Computed values

With r2SCAN+rVV10, we obtain for one He atom in SiOₓ (amorphous, x = 1.75, cell formula Si40O70) (at one cell's bottleneck, in a ring of 7 Si and 7 O atoms, centred 2.07 Å from the nearest atom of the undisturbed glass, closest contact He to O 2.28 Å, at the transition state) (remark: the glass is a bond-switching model) a Bader atomic charge Q(He) of -0.02 e, a largest shift in position of a host atom of 0.27 Å and an E_strain (glass) of 0.10 eV.